Computed values

Task: estimate the DFT (r2SCAN) result for InN (P63mc) at a doping level of 2.0×10²¹ cm⁻³ (6.25% substitution of In by C) (dopants neutral and periodically arranged, cell fixed at undoped r2SCAN, Wyckoff site symmetry m, no SOC) (remark: the same calculation in HSE06 missed its lab check; the host is distorted throughout the cell).
Answer: upward shift of the absorption onset energy (pristine host, same electron density, uniform neutralising background) 2.300 eV, m*e,opt of the undoped host at matched carrier density with jellium compensation 0.577 mₑ and Drude plasma frequency of the pristine host with the same electron concentration and a uniform compensating background 2.19 eV

Q: What does LAK on r2SCAN geometries give for ZnSe (F-43m) with Br on 3.12% of the Se sites (6.9×10²⁰ cm⁻³) (periodic array of neutral dopants, at the undoped r2SCAN lattice, no spin-orbit coupling) (remark: the same calculation in HSE06 missed its lab check)?
A: The ΔEBM (pristine host, rigid-band model, equal electron density) is 1.198 eV, the optical effective mass of the undoped host in the rigid-band approximation at the same electron concentration is 0.399 mₑ and the unscreened plasmon energy of the undoped host at matched electron density in the rigid-band approximation (RBA) is 1.54 eV.

Task: estimate the TASK on r2SCAN geometries result for N-doped ZnSe (F-43m, 3.4×10²⁰ cm⁻³, 1.56% of Se sites substituted) (periodically repeated neutral dopants, lattice constants fixed at the undoped r2SCAN values, no SOC) (remark: the same calculation in HSE06 missed its lab check).
Answer: optical band gap widening 0.065 eV, hole Drude effective mass 0.711 mₑ and unscreened plasma frequency 0.816 eV

Q: What does LAK on r2SCAN geometries give for Li-doped ZnSe (F-43m, 3.4×10²⁰ cm⁻³, 1.56% of Zn sites substituted) (periodically repeated neutral dopants, lattice constants fixed at the undoped r2SCAN values, no SOC) (remark: the same calculation in HSE06 missed its lab check)?
A: The optical band gap widening is 0.189 eV, the hole Drude effective mass is 0.732 mₑ and the unscreened plasma frequency is 0.804 eV.